Calculated properties

Cd2AsI (I-42d); GGA-PBEsol (remark: without LO-TO splitting); ω_max(Γ): 245 1/cm
ordered Mg0.4Cd0.6Se (R-3m); GW (G0W0 from r²SCAN); calculated band gap: 0.91 eV
GdTeSe2O (P4/nmm); r2SCAN meta-GGA; net magnetic moment μ: 1.40 μ_B/atom
HfRhPtAu (Pmmm); optB86b-vdW; min. optical phonon freq. at Γ (imag. as negative): 99.02 1/cm
YBi3O4Se2 (Amm2), under biaxial strain of -0.5% in the (001) plane; r²SCAN+rVV10; average volume per atom: 17.9 Å3/atom
Pt7Au (Fm-3m); TM; calculated band gap: 0.00 eV
Hf2MoIn (P4/mmm), 2 GPa; WC; average volume per atom: 19.3 Å3/atom
pyrite-type GeN2 (Pa-3); r2SCAN meta-GGA; average volume per atom: 8.5 Å3/atom
BaAl2As2 (R-3m); GGA-PBEsol; enthalpy of formation: -0.63 eV atom⁻¹
ordered Cd0.25Zn0.75Te (P-4m2); AK13; average ε∞: 6.926; zero-frequency electronic refractive index (directional average): 2.632
Zr2Ru3GeSi3 (Amm2); r2SCAN meta-GGA; average volume per atom: 15.5 Å3/atom
Rb2TaSBr5 (I4mm); HSE06 hybrid DFT; calculated minimum direct band gap: 2.795 eV